Computed values

Formula, Symmetry, System, Method, Work function [eV], experiment
SiTi3(101) surface, "P42/n, no. 86", -, DFT (PBEsol), 3.85, -
C3HfZr2(001) surface, "Immm, no. 71", -, DFT (r2SCAN), 4.08, -
Fe2Ni3(20-1) surface, "C2/m, no. 12", -, DFT (r2SCAN), 3.95, -
GaPSr(011) surface, "Pnma, no. 62", -, DFT (r2SCAN), 2.24, -
AsCaPd2(301) surface, "Pnma, no. 62", -, DFT (r2SCAN), 3.97, -
MgTi4N5, Immm, (105) surface, DFT (r2SCAN), 2.83, -
ThAl4Si2, Cmmm, (130) surface, DFT (r2SCAN), 4.04, -
Sr2Au3Bi, Fmmm, (111) surface, DFT (r2SCAN), 3.72, -
HfTaTc2(211) surface, "Fm-3m, no. 225", -, DFT (r2SCAN), 3.88, -
FeSc2Si2(20-1) surface, "C2/m, no. 12", -, DFT (r2SCAN), 3.12, -
BaS3Ta(11-20) surface, "P63/mmc, no. 194", -, DFT (r2SCAN), 3.84, -
NZr6(10-10) surface, "P-31m, no. 162", -, DFT (r2SCAN), 3.09, -
Fe7Ge3(100) surface, "C2/m, no. 12", -, DFT (r2SCAN), 4.38, -
ThCr2Si2-type Co2LaP2(001) surface, "I4/mmm, no. 139", -, DFT (r2SCAN), 1.77, -
Cr2Ta(10-10) surface, "P63/mmc, no. 194", nonmagnetic calculation, DFT (r2SCAN), 4.12, -
Ag2Ca3Sn3(010) surface, "Cmcm, no. 63", -, DFT (r2SCAN), 3.24, -
Fe2HgSc6(110) surface, "Immm, no. 71", -, DFT (r2SCAN), 3.40, -
As2CrTi(10-12) surface, "P-3m1, no. 164", -, DFT (r2SCAN), 4.63, -
KTa3S6, P-62m, (0001) surface, DFT (r2SCAN), 2.18, -
HfNi4P2(111) surface, "P42/mnm, no. 136", nonmagnetic calculation, DFT (r2SCAN), 4.20, -
Hf6N, P-31m, (2-1-11) surface, DFT (r2SCAN), 3.85, -
epsilon-NNb(10-11) surface, "P63/mmc, no. 194", -, DFT (r2SCAN), 3.95, NNb (phase not stated): work function = 3.92 eV
CGaHf2(10-10) surface, "P63/mmc, no. 194", -, DFT (r2SCAN), 3.77, -
LaRu2Si2, I4/mmm, (001) surface, DFT (PBEsol), 2.21, -